First-principles data

InGaZnO$_{4}$ with an amorphous structure, O atom (bonded to 2 In and 1 Zn; 3.47 Å from the defect) at an O vacancy (charge +2; the missing O was bonded to 1 In, 1 Ga and 1 Zn; nearest metals In at 2.1 Å, Ga at 2.3 Å, Zn at 2.4 Å, In at 3.0 Å and In at 3.4 Å) | r2SCAN (remark: such values missed their lab check; a learned potential made the glass) | quadrupole coupling C_Q of ¹⁷O: 3.25 MHz | field-gradient asymmetry η: 0.43